DFT results

antipolar Pbca phase of Hf0.5Zr0.5O2 with Sr substituted on 3.12% of the cation sites and 1.56% of the O sites vacant for charge compensation, epitaxially strained to the (001) plane of the polar phase at -1% biaxial strain, in its own lowest-energy orientation, single Zr16Hf15SrO63 SQS; HSE06 on r2SCAN+rVV10 geometries (remark: not checked against measurements); highest occupied level relative to that of the polar Pca2_1 film, aligned at the anions: -0.11 eV; conduction band minimum relative to that of the polar Pca21 film (aligned at the anions): 0.28 eV